{"formula": "HfS8Zr3", "sg": "No. 166", "case": "two-dimensional crystal, 2 layers", "xc": "rev-vdW-DF2", "theoretical min. direct gap [eV]": 0.977}
{"formula": "HfNb2P", "sg": "No. 63", "xc": "PET-OMat-S (machine-learned potential)", "lowest Γ-point phonon frequency excluding acoustic modes (imaginary reported as negative) [1/cm]": 89.93}
{"formula": "Ca3Pt4Si2 (010) surface", "sg": "No. 12", "case": "6.4 Å film", "xc": "r2SCAN", "surface energy [J/m^2]": 1.2}
{"formula": "BaGe3Pd (100) surface", "sg": "No. 107", "case": "4.5 Å film", "xc": "optB88-vdW", "average DOS within approximately ±0.2 eV of the Fermi level [states/eV per atom]": 0.682}